Calculated properties

- perfect crystal of fcc Cu, T = 0 K, pulled ⊥ (410), fixed transverse lattice, no shear, minimal cell (no slip possible), σ > 0 in tension: PBEsol σnn(ε = 0%) 0.0 GPa, σnn(ε = 3%) 5.8 GPa, σnn(ε = 6%) 10.6 GPa, σnn(ε = 9%) 14.6 GPa, σnn(ε = 12%) 17.8 GPa, σnn(ε = 15%) 20.4 GPa